crystal; symmetry; system; functional; result
Ba3OS2; P-3m1; P-3m1 configuration, 17% heteroatomic pairs; SevenNet-l3i5 (machine-learned potential); atomic volume 29.2 A^3/atom
NiO; Cmce; on the lattice of CuO; DFT-r2SCAN; "mean distance to the closest neighbouring atom 1.999 Å; average Ni-site bond length (4 nearest neighbors) 2.023 Å"